DFT results

Q: What does r2SCANh give for La2GaN3 (Pnma) (no spin)?
A: The E_form is -1.25 eV/atom.

Experiment gives Bi2O3 (α (bismite), P21/c) a refractive index of 2.42 (at 589 nm).
Task: estimate the r2SCAN, of the electrons alone, at long wavelengths result for Bi₂O₃ (bismuth trioxide) (Pa3̄, no. 205).
Answer: index of refraction (n) 2.285 and linear birefringence 0.000

Q: What does r2SCAN+rVV10 give for Li₃P (trilithium phosphide) (Fm3̄m, no. 225)?
A: The E_form is -0.76 eV/atom.

Q: What does r2SCAN give for the CuNiCo₆B₄(011) surface (Pm, no. 6)?
A: The E_surf is 2.57 J/m².

Task: estimate the r2SCAN result for Mo₂CrScBa₄O₁₂ (R3̄m, no. 166).
Answer: cell volume per atom 13.2 Å³/atom

Task: estimate the r2SCAN+DMFT at 600 K with J = 0.95 eV and a fixed double counting result for Fe₄Mn₃VTiSi₃ (P3m1, no. 156) (j: 0.95, double counting: fixed, bands: r2scan, kelvin: 600) (remark: with mostly assumed scattering).
Answer: thermoelectric power factor S²σ of the paramagnetic phase at 600 K from DMFT 2.2 μW/(cm K²) and electronic contribution to the thermal conductivity of the paramagnetic phase at 600 K (DMFT) 2.0 W/m-K

Q: What does r2SCAN give for Ga₃ScLu₂O₉ (P6₃cm, no. 185)?
A: The elastic shear modulus is 89 GPa and the Young's modulus (Y) is 231 GPa.

Q: What does Boltzmann equation in the hybrid HSE06 give for LaVO4 (P21/c) (temperature: 600)?
A: The average lattice thermal conductivity at 600 K from the Boltzmann transport equation (HSE06) is 1.34 W/m-K, the lowest principal lattice thermal conductivity (LTC) at 600 K from an HSE06 phonon BTE calculation is 1.21 W/m-K, the κph anisotropy ratio (max/min, 600 K, HSE06-BTE) is 1.24, the avg. phonon linewidth/frequency (600 K, BTE, HSE06) is 6.73 % and the off-diagonal fraction κOD/κL at 600 K from phonon Boltzmann transport at the HSE06 level is 45.52 %.

Q: What does r2SCAN give for Zr4Nb4Ni (Cmcm) (spin-orbit: if heavy)?
A: The ω_log (r2SCAN, with any SOC correction) is 13.0 meV, the clean-limit London penetration depth (r2SCAN, with any spin-orbit correction) is 78 nm, the intrinsic coherence length ξ0 is 19 nm, the r2SCAN Fermi-surface spread of the superconducting gap Δk, including any spin-orbit correction is 29 % and the electron–phonon coupling constant times mean square phonon energy (r2SCAN, including any spin–orbit correction) is 241 meV².

Task: estimate the r2SCAN result for the (110) surface of Co3Pt (Pm-3m).
Answer: E_surf 2.39 J/m²

Q: What does r2SCAN give for GaCd₂AgPo₄ (Pmn2₁, no. 31)?
A: The cell volume per atom is 36.2 Å³/atom.

Task: estimate the r2SCAN+rVV10 result for the (100) surface of metamunirite (sodium vanadium trioxide).
Answer: E_surf 0.40 J/m²